Calculated properties

Calculations on the Pm-3n Nb₃Te(110)/C2/c Ta₂O₅(100) interface with r2SCAN+rVV10 (remark: this method failed a lab check: work of separation) yield a work of separation of 2.60 J/m².